Computed values

TlCrGe2Br8 [P-3] by r2SCAN+U+rVV10 → saturation magnetisation μ_0M_s 0.10 T
monoclinic PuAg2Cs3Cl8 [#12] by r2SCAN+U → saturation magnetisation μ_0M_s 0.12 T
Sc8CoAu2 [C2/m] by DFT (r2SCAN) → saturation magnetisation μ_0M_s 0.049 T, spin polarization at the Fermi level 79 %
monoclinic Ti4MnS8 [#12] by DFT (r2SCAN) → saturation magnetisation μ_0M_s 0.16 T, spin polarization at the Fermi level -54 %
cubic Co4ZrY [#216] by DFT (r2SCAN) → saturation magnetisation μ_0M_s 0.48 T, spin polarization at the Fermi level -23 %
La8FeSn2 [C2/m] by DFT (r2SCAN) → saturation magnetisation μ_0M_s 0.048 T, spin polarization at the Fermi level -19 %
monoclinic Sn2CeLiBr8 [#10] by r2SCAN+U → saturation magnetisation μ_0M_s 0.028 T
hexagonal MnLa6Te2 [#189] by r2SCAN+rVV10 → saturation magnetisation μ_0M_s 0.015 T, spin polarization at the Fermi level -3 %
tetragonal Pt4PdNi [#123] by DFT (r2SCAN) → saturation magnetisation μ_0M_s 0.35 T, spin polarization at the Fermi level -36 %
orthorhombic Pt2Pd3V [#65] by DFT (r2SCAN) → saturation magnetisation μ_0M_s 0.18 T, spin polarization at the Fermi level 49 %
orthorhombic UCuRbSe3 [#63] by r2SCAN+rVV10 → saturation magnetisation μ_0M_s 0.14 T
monoclinic RhLuF7 [#4] by DFT (r2SCAN) → saturation magnetisation μ_0M_s 0.095 T
orthorhombic Zn3Ba4Ge [#25] by DFT (r2SCAN) → saturation magnetisation μ_0M_s 0.016 T, spin polarization at the Fermi level 6 %
6H-perovskite Ir2TiBa3O9 by DFT (r2SCAN) → saturation magnetisation μ_0M_s 0.12 T, spin polarization at the Fermi level -95 %
cubic PtIrTi6 [#200] by DFT (r2SCAN) → saturation magnetisation μ_0M_s 0.074 T, spin polarization at the Fermi level 2 %
Cu2(OH)3Cl [Pnma] by r2SCAN+U → saturation magnetisation μ_0M_s 0.062 T